Computed values

α-aluminum(III) oxide, Mg incorporated on the Al sublattice paired with Y incorporated on the Al sublattice, charge 0, spin 1/2, about C1 symmetry by HSE06 → net unpaired spin on all aluminum atoms combined -0.01 electrons, net unpaired spin on all magnesium atoms combined 0.00 electrons, net unpaired spin on all oxygen atoms combined 1.01 electrons, net unpaired spin on all yttrium atoms combined 0.01 electrons
O3* → O2* + O* on Ru(10-15) with 2.2 trimethylenemethane units per nm² preadsorbed, 1.35 nm² cell, tmm: trimethylenemethane by harmonic transition-state theory on optB88-vdW//rev-vdW-DF2 (remark: the same calculation in rev-vdW-DF2 missed its lab check on clean surfaces' barriers; the layer rearranges into a lower form than its reference; an adsorbed state may be short-lived; it may split as it lands; the layer has a lower arrangement that the search missed; the layer rearranges into a higher form than its reference, and a lower one may exist; the search may have missed a lower arrangement of the layer; the barrier may be far too high, as the top wasn't joined to the reactant; no saddle, as the path falls straight to the products; further bonds break past the saddle) → 300 °C reverse rate constant per site at unit coverages, log10(k/s⁻¹) -23.0